Calculated properties

The Cl-Hf pair (ClO–HfZr) in monoclinic ZrO2 (charge 0, spin 1/2, on the O site with 3 Zr at a mean 2.09 Å, about C1 symmetry, nucleus: Cl with 1 Hf at 2.42 Å, 2 Zr at 2.44 to 2.59 Å and 3 O at 2.65 to 2.70 Å, part of the defect, 2.44 Å from the atom with the most spin) was studied in DD-PBE0 on HSE06 geometries (remark: the isotropic part lacks core polarization), where its Fermi contact term for ³⁵Cl equals -2.66 MHz and its anisotropic ³⁵Cl hyperfine parameter b (A∥ = a + 2b) equals 0.40 MHz.